DFT results

LAK on r2SCAN geometries run on low-density a-InGaZnO₄ model with ρ = 5.24 g·cm⁻³, O atom (bonded to 1 In, 1 Ga and 1 Zn; 2.83 Å from the defect) at interstitial H (charge -1; as a hydroxyl; nearest metals Zn at 2.6 Å, In at 2.7 Å, In at 2.7 Å, Ga at 3.0 Å and Ga at 3.3 Å) (remark: such values missed their lab check; a learned potential made the glass; metals trap two of the electrons, and in HSE06 such forms are almost never as stable as charge +1; includes a lasting rearrangement of the glass) finished: electric quadrupole coupling constant C_Q of the O-17 nucleus = 5.30 MHz